formula; system; method; remark; C_Q (e²qQ/h) of ¹⁷O [MHz]
InGaZnO4 (amorphous, quench rate = 3 K/ps); "O atom (bonded to 2 Ga and 1 Zn; 3.20 Å from the defect) at an O vacancy (charge 0; the missing O was bonded to 1 Ga and 2 Zn; nearest metals Ga at 1.4 Å, Zn at 1.8 Å, Zn at 1.9 Å, Ga at 2.9 Å and Ga at 3.0 Å)"; HSE06 on r2SCAN geometries; "such values missed their lab check; a learned potential made the glass; the sign means little, as η is near 1"; 5.25